First-principles data

CoSi2(111) (bare, Si-Co-Si termination), C atom (in CH3; bonded to 3 H, and to Si and Co of the surface) of reacted InMe3 (split into CH3In (on Co and Si), CH3 (on Co and Si) and CH3 (on Si)), at a coverage of 0.91/nm² by r2SCAN ΔSCF on r2SCAN+rVV10 geometries (remark: not checked against measurements; other products may be lower) -> work-function-corrected C 1s BE shift (adsorbate-free surface Φ added) relative to C coordinated to 3 H and one In in trimethylindium (TMI) vapor -0.19 eV, initial-state part of the C 1s shift (relative to C bonded to 3 H and In in gaseous InMe3, after adding the adsorbate-free surface's work function) 2.27 eV, final-state (screening) part of the C 1s shift (relative to C bonded to 3 H and In in gaseous InMe3, after adding the adsorbate-free surface's work function) -2.46 eV
non-crystalline SiO2 carrying 4.1 OH per nm² of surface, C atom (in a molecule with no bond to the surface; bonded to 3 H and N; one of 10 alike) of intact adsorbed Ta(NMe2)5, at a coverage of 0.69/nm² by HSE06 ΔSCF on r2SCAN+rVV10 geometries (remark: not checked against measurements; one small patch, and a learned potential made the glass; the surface is metastable, as it has a lower form; at best metastable, as a reacted form is lower) -> C 1s binding energy shift with respect to C bonded to 3 H and N in gaseous pentakis(dimethylamido)tantalum -0.13 eV
bare TiN(100) surface, C atom (bonded to 3 H and N; one of 6 alike) of intact adsorbed HfCp(NMe2)3, at a coverage of 0.86/nm² by PBEsol ΔSCF on r2SCAN+rVV10 geometries (remark: not checked against measurements; the hole is probably overscreened in this small cell) -> chemical shift ΔEb of the C 1s core level, vacuum-referenced by adding the adsorbate-free surface's work function, relative to C bound to 3 H and N in an isolated HfCp(NMe2)3 molecule -1.68 eV
wurtzite ZnO(10-10) bearing 11.9 F per nm² after fluorination, C atom (in C5HF6O2; bonded to 3 F and C; one of 2 alike) of reacted hexafluoroacetylacetone (enol) (split into C5HF6O2 (on Zn) and H (on O)), at a coverage of 0.75/nm² by r2SCAN ΔSCF on r2SCAN+rVV10 geometries (remark: not checked against measurements; the surface is metastable, as it has a lower form; other products may be lower) -> core-level C 1s binding-energy shift relative to C bonded to 3 F and C in gaseous Hhfac, a mean over 2 such atoms -0.59 eV, initial-state part of the C 1s shift (relative to C bonded to 3 F and C in gaseous Hhfac, a mean over 2 such atoms) 0.48 eV, final-state (screening) part of the C 1s shift (relative to C bonded to 3 F and C in gaseous Hhfac, a mean over 2 such atoms) -1.07 eV
hydroxylated monoclinic HfO2 (-111) facet with 2.3 terminal OH and 2.3 μ-OH groups per nm², C atom (in C3NiO3; bonded to O and Ni; one of 2 alike) of the adsorbed product of the step Ni(CO)4 → Ni(CO)3* + CO, at a coverage of 0.76/nm² by HSE06 ΔSCF on r2SCAN+rVV10 geometries (remark: not checked against measurements; the product may have lower forms; less sure, as electrons probably drifted into a level that the hole pulls down) -> C 1s binding energy shift relative to C bonded to O and Ni in gas-phase Ni(CO)4 -1.55 eV
bare (100)-oriented copper surface, C atom (in CO; bonded to O, and to 4 Cu of the surface) of reacted Mo(CO)6 (split into C5MoO5 (on Cu) and CO (on Cu)), at a coverage of 0.99/nm² by PBEsol ΔSCF on r2SCAN+rVV10 geometries (remark: not checked against measurements; other products may be lower) -> C 1s core-level shift (work function of the adsorbate-free surface added) with respect to C bound to O and Mo in gaseous molybdenum hexacarbonyl -3.14 eV
bare (0001)-oriented ruthenium surface, C atom (bonded to 3 C and Ru; one of 3 alike) of intact adsorbed (2,4-dimethylpentadienyl)(ethylcyclopentadienyl)ruthenium, at a coverage of 0.99/nm² by r2SCAN ΔSCF on r2SCAN+rVV10 geometries (remark: not checked against measurements; partly dissociated, with a bond stretched by over 18%) -> core-level C 1s binding-energy shift (relative to C bonded to 3 C and Ru in gaseous Ru(EtCp)(dmpd), a mean over 3 such atoms, after adding the adsorbate-free surface's work function) -0.34 eV, initial-state part of the C 1s shift (relative to C bonded to 3 C and Ru in gaseous Ru(EtCp)(dmpd), a mean over 3 such atoms, after adding the adsorbate-free surface's work function) 2.01 eV, final-state (screening) part of the C 1s shift (relative to C bonded to 3 C and Ru in gaseous Ru(EtCp)(dmpd), a mean over 3 such atoms, after adding the adsorbate-free surface's work function) -2.35 eV
bare GaN(10-10), C atom (bonded to H, 2 C and Ru; C-C 1.42 to 1.52 Å, C-Ru 2.23 Å; one of 2 alike) of intact adsorbed RuCp2, coverage 1.01 per nm² by r2SCAN ΔSCF on r2SCAN+rVV10 geometries (remark: not checked against measurements; partly dissociated, with a bond stretched by over 18%) -> core-level C 1s binding-energy shift (relative to C bonded to H, 2 C and Ru in gaseous RuCp2) -1.25 eV, initial-state part of the C 1s shift (relative to C bonded to H, 2 C and Ru in gaseous RuCp2) 0.41 eV, final-state (screening) part of the C 1s shift (relative to C bonded to H, 2 C and Ru in gaseous RuCp2) -1.66 eV
monoclinic O2Zr, substitutional Al impurity at the Zr site neighboring a substitutional C impurity at the O site, charge +3, on the O site with 3 Zr at 2.05 to 2.16 Å, atom: C with 2 O at 1.27 to 1.32 Å and 1 Al at 1.94 Å, part of the defect by PBEsol ΔSCF on r2SCAN geometries (remark: such values missed their lab check; less sure, as charge may have moved towards the hole) -> ΔEB(C 1s) relative to C_i (q = +4) -3.23 eV
non-crystalline InGaZnO4 carrying 6.9 OH per nm² of surface, C atom (in C12H33HfN4; bonded to 2 H, N and C; one of 4 alike) of reacted Hf(NEtMe)4 (turned into C12H33HfN4 (with H from the slab, on Ga and O)), at a coverage of 0.43/nm² by r2SCAN ΔSCF on r2SCAN+rVV10 geometries (remark: not checked against measurements; one small patch, and a learned potential made the glass; the surface is metastable, as it has a lower form; other products may be lower) -> C 1s core-level shift with respect to C bound to 2 H, N and C in gaseous TEMAH -0.52 eV, initial-state core-level binding-energy shift of C 1s relative to C bonded to 2 H, N and C in TEMAH gas 0.27 eV, final-state (screening) contribution to the C 1s core-level shift relative to C bonded to 2 H, N and C in gaseous Hf(NEtMe)4 -0.79 eV
Ir(111), with a quarter layer of O in fcc hollows (2×2), C atom (in C7H9; bonded to H and 2 C; C-C 1.39 to 1.40 Å) of the adsorbed product of the step Ru(EtCp)2 → Ru(EtCp)* + EtCp*, coverage 0.98 per nm² by r2SCAN ΔSCF on r2SCAN+rVV10 geometries (remark: not checked against measurements; the product may have lower forms) -> core-level C 1s binding-energy shift (relative to C bonded to H, 2 C and Ru in gaseous Ru(EtCp)2, the lower in binding energy of 2 such, after adding the adsorbate-free surface's work function) -0.30 eV, initial-state part of the C 1s shift (relative to C bonded to H, 2 C and Ru in gaseous Ru(EtCp)2, the lower in binding energy of 2 such, after adding the adsorbate-free surface's work function) 1.79 eV, final-state (screening) part of the C 1s shift (relative to C bonded to H, 2 C and Ru in gaseous Ru(EtCp)2, the lower in binding energy of 2 such, after adding the adsorbate-free surface's work function) -2.09 eV
β-Si3N4(0001) with 6.0 NH2 and 6.0 NH per nm², C atom (in C9H24HfN3; bonded to 3 H and N; C-N 1.45 Å) of the adsorbed product of the step N-H* + Hf(NEtMe)4 → N-Hf(NEtMe)3* + HNEtMe, coverage 0.67 per nm² by PBEsol ΔSCF on r2SCAN+rVV10 geometries (remark: not checked against measurements; the product may have lower forms) -> carbon 1s core-electron binding-energy shift relative to C bonded to 3 H and N in gaseous Hf(NEtMe)4, averaged over 4 such atoms -1.30 eV
bare (111)-oriented aluminum surface, C atom (in C12H10Co2O6; bonded to O and Co; one of 4 alike) of reacted dicobalt hexacarbonyl tert-butylacetylene (rearranged), at a coverage of 0.91/nm² by RPBE ΔSCF on r2SCAN+rVV10 geometries (remark: not checked against measurements; other products may be lower) -> core-level C 1s binding-energy shift (relative to C bonded to O and Co in gaseous CCTBA, a mean over 6 such atoms, after adding the adsorbate-free surface's work function) -2.62 eV
Cl–Si(100)(2×1) with one Si–Cl bond per dimer atom, C atom (in C8H24N4Zr; bonded to 3 H and N; one of 8 alike) of reacted Zr(NMe2)4 (split into C6H18ClN3Zr (with Cl from the slab, with no bond to the surface) and C2H6N (on Si)), at a coverage of 0.85/nm² by r2SCAN ΔSCF on r2SCAN+rVV10 geometries (remark: not checked against measurements; other products may be lower) -> ΔEB(C 1s) referenced to the mean of 8 C atoms bonded to 3 H and N in gas-phase TDMAZ 0.12 eV, initial-state part of the C 1s shift (relative to C bonded to 3 H and N in gaseous Zr(NMe2)4, a mean over 8 such atoms) 1.14 eV, relaxation (final-state) contribution to the C 1s core-level shift relative to C bonded to 3 H and N in gaseous Zr[N(CH3)2]4, mean over 8 such atoms -1.02 eV
hydroxylated (001) face of anatase-phase TiO2 bearing 4.7 terminal OH groups per square nanometer, C atom (bonded to 2 H, C and P) of intact adsorbed BuPO3H2, at a coverage of 0.78/nm² by HSE06 ΔSCF on r2SCAN+rVV10 geometries (remark: not checked against measurements; the real surface's full reconstruction is left out) -> core-level C 1s binding-energy shift (relative to C bonded to 2 H, C and P in gaseous BuPO3H2) -0.12 eV
bare (110)-oriented tungsten surface, C atom (bonded to 3 C and Ru) of intact adsorbed (2,4-dimethylpentadienyl)(ethylcyclopentadienyl)ruthenium, at a coverage of 0.88/nm² by PBEsol ΔSCF on r2SCAN+rVV10 geometries (remark: not checked against measurements; partly dissociated, with a bond stretched by over 18%; a charge-transfer final state, so the main line may lie higher) -> core-level C 1s binding-energy shift (relative to C bonded to 3 C and Ru in gaseous Ru(EtCp)(dmpd), 1.42, 1.43, 1.50 and 2.23 Å from its heavy neighbours, after adding the adsorbate-free surface's work function) -0.44 eV